intermetallic Mn3FeAl4 (P4/mmm) by r2SCAN -> mean energy of a set of vacancies 1.24 eV
Y3Au4Si4 (Immm) by r2SCAN -> mean energy of a set of vacancies 1.33 eV